DFT results

LDA gives Ca$_2$CdO$_4$Zn in No. 121 (remark: doubtful: it includes the strain energy of another functional's geometry) a formation energy of -2.31 eV per atom.
LDA predicts that Br$_6$In$_2$KY in No. 146 (remark: doubtful: it includes the strain energy of another functional's geometry) has a formation energy of -1.56 eV per atom.
AM05 gives Al$_2$Ru$_3$Ti in No. 164 a formation energy of -0.70 eV per atom.
r2SCAN+D3(BJ) gives Al$_5$As$_2$P$_3$ in No. 44 (remark: doubtful: it includes the strain energy of another functional's geometry) a formation energy of -0.68 eV per atom.
optB88-vdW predicts that IrV$_3$Zr$_2$ in No. 166 (remark: doubtful: it includes the strain energy of another functional's geometry) has a formation energy of -0.45 eV per atom.
HSE06 predicts that GaInPSb in No. 17 (remark: doubtful: it includes the strain energy of another functional's geometry) has a formation energy of -0.24 eV per atom.
HSE06 gives InIr$_3$V$_2$ in No. 123 a formation energy of -0.47 eV per atom.
WC predicts that BeHg$_2$MgS$_4$ in No. 121 (remark: doubtful: it includes the strain energy of another functional's geometry) has a formation energy of -0.70 eV per atom.
SevenNet-0 (machine-learned potential) gives C$_2$GaHf$_4$Zn in No. 187 a formation energy of -0.71 eV per atom.
optPBE-vdW gives CoHf$_2$V$_3$ in No. 166 a formation energy of -0.20 eV per atom.
MACE-MPA-0 (machine-learned potential) gives HfS$_4$Si in No. 141 a formation energy of -0.97 eV per atom.
PBEsol gives Ca$_2$IrLa$_2$ in No. 123 a formation energy of -0.28 eV per atom.